First-principles data

The reaction O-H* + Ru(EtCp)2 → O-Ru(EtCp)* + EtCpH (Ru(EtCp)2 = bis(ethylcyclopentadienyl)ruthenium) on amorphous Al2O3 with 7.2×10¹⁴ OH/cm² (slab cell with a surface area of 1.11 nm²) was studied in HSE06-D3(BJ)//r2SCAN+rVV10 (remark: not checked against measurements; one patch of a glass that a learned potential made; the slab has a lower form), where its final-state energy with products adsorbed, relative to reactants at infinite separation equals 0.50 eV, its overall reaction energy, separated reactants to separated products equals 1.44 eV and its ΔE_des (gaseous product) equals 0.94 eV.
Randomly distributed W vacancies in WSi2 (I4/mmm) (12.2 defects per 100 lattice sites, i.e. 37% of the W sublattice, static lattice, directionally averaged) was studied in PBEsol + Kubo-Greenwood (remark: not checked against measurements; over 15% unsure, as the sampled cells differ; the true value may be far higher, owing to localization; the host has few or slow carriers, so it may be off severalfold; many defects may have changed form on relaxing; a cell changed shape, which a film might not allow), where its residual resistivity ρ_0 equals 425 μΩ·cm and its ρ_res/c (c = defect concentration) equals 35 μΩ cm per % of sites.
The band of the symmetric C-H stretch of CH3 bonded to C (one mode per cell) at the reacting site after the step OH* + EtSH → SEt* + H2O on hydroxylated monoclinic HfO2(-111) with terminal and bridging OH densities of 2.3 and 2.3 nm⁻² respectively (A_cell = 1.3 nm²) was studied in PBEsol (remark: not checked against measurements; the product may have lower forms), where its IR intensity per cell from the dynamic dipole normal to the surface equals 0.7 km/mol.
Within HSE06, O interstitial in amorphous In-Ga-Zn-O (In:Ga:Zn = 2:1:1) (site hosting a peroxo group at defect charge 0, one O neighboring Ga at 2.05 Å and In at 2.49 and 2.60 Å, its partner In at 2.15 and 2.21 Å, Fermi level at the bottom of the conduction band, with respect to 1/2 O2) (remark: a learned potential made the glass; not checked against measurements, and a related check on crystals missed; one site in one model; includes a lasting rearrangement of the glass) is found to have a ΔE_f (charge 0) of 0.79 eV.
Within RPBE//rev-vdW-DF2, the reaction SiH2N(C(CH3)(NCH3))(CH3)* → Me-amd* + SiH2* on Ru(10-11) (Me-amd: N,N'-dimethylacetamidinate) (remark: not checked against measurements) is found to have a reaction energy relative to isolated adsorbed species, without coadsorbate interactions of -0.64 eV.
Within HSE06, a H interstitial defect adjacent to a Zn vacancy in ZnGaInO4 (P2/m) (ordered cation arrangement, net magnetization 1 μB (q = +2), 0 μB (q = +1)) (remark: such barriers missed their lab check, and real ones can be far lower) is found to have a classical electron trapping barrier from configuration-coordinate potential energy curves, defect charge +2 before capture of 0.47 eV, an electron capture barrier from Marcus theory (initial charge state +2) of 0.84 eV, a ΔE_b for hole capture, q = +1 (classical, from potential energy curves along the configuration coordinate) of 0.10 eV and a Marcus-theory energy barrier to hole capture, initial charge +1 of 0.11 eV.
Within PBE0-D3(BJ)//ωB97X-D3(BJ), the post-reactive complex for ZrCl4 + Si2H6 → ZrHCl3 + SiH3SiH2Cl (ligand exchange, gas phase) (spin singlet) (remark: not checked against measurements) is found to have a relative enthalpy ΔH at 298 K (isolated reactants taken as zero) of 81.8 kJ mol⁻¹.
Within HSE06, N incorporated on the O sublattice in cubic Y2O3 (Ia-3) (charge +3, spin 1, about C1 symmetry, nucleus: Y with 5 O at 2.15 to 2.38 Å and 1 N at 2.45 Å, 2.45 Å from the atom with the most spin) (remark: this charge is never the stable one; the isotropic part lacks core polarization) is found to have a ⁸⁹Y isotropic hyperfine coupling constant of 4.31 MHz and an Y-89 axial HFCC b (A∥ = a_iso + 2b) of -2.20 MHz.
Within rev-vdW-DF2//r2SCAN+rVV10, the etch step (*O)4Si + H2O(g) → (*O)3Si(OH) + *OH (H2O breaking the Si-O back bond) on bare α-quartz SiO2(0001), closed by siloxane bridges (1.44 nm² slab model) (remark: r2SCAN+rVV10 missed its lab check on barriers; a higher saddle may lie on the way) is found to have a reaction barrier measured from the adsorbed initial state of 2.35 eV, a saddle-point energy relative to the separated-reactant asymptote of 2.17 eV and a ΔE‡_rev (from an intermediate) of 0.58 eV.
Within harmonic transition-state theory on rev-vdW-DF2, C2H2* dissociation to 2 CH* on the Rh(111) surface covered with 3.0 CHC per nm² (lateral cell area: 1.01 nm²) (remark: this method missed its lab check on clean surfaces' barriers) is found to have a 200 °C forward rate constant, log10(k/s⁻¹) of 3.9, a 300 °C forward rate constant, log10(k/s⁻¹) of 5.5, a 400 °C forward rate constant, log10(k/s⁻¹) of 6.6 and a log10 of the reverse reaction rate per site in s⁻¹ at unit coverages and 300 °C of 2.4.
gaseous RuI⁻ (quintet, anion of: ruthenium monoiodide) was studied in ωB97X-D3(BJ), where its Ru Hirshfeld charge equals -0.47 e, its I Hirshfeld charge equals -0.53 e, its integrated spin density on the Ru atom (Hirshfeld partitioning) equals 3.81 and its integrated spin density on the I atom (Hirshfeld partitioning) equals 0.19.
Within transition-state theory on r2SCAN+rVV10, a single Rh atom adsorbed on clean GaAs(110) (remark: this method missed its lab check on barriers; it lies within the top layers, so is no ordinary adatom) is found to have a Γ_hop per path in the easiest direction at 25 °C of 0.0084 s⁻¹, a Γ_hop per path in the easiest direction at 100 °C of 6.6 s⁻¹, a Γ_hop per path in the easiest direction at 250 °C of 13000 s⁻¹ and a Γ_hop per path in the easiest direction at 400 °C of 880000 s⁻¹.